First-principles data

[DFT (PBE)] FeSe (iron(II) selenide), As on the Se site (As(Se)) in a sheet, 25% As (remark: doubtful): change in area per atom = -1.841 %
[DFT (PBEsol)] Hf3VSe8, As substituting for Se (next to 3 Hf) in a sheet, 12.5% As (remark: doubtful): change in area per atom = -0.839 %
[DFT (PBEsol)] Ge3Si3P4As2, S on the As site (S(As)) (next to 2 Ge and 1 Si) in a sheet, 16.7% S (remark: doubtful: the k-mesh, or the interpolation on it, may be too coarse): change in area per atom = 0.040 %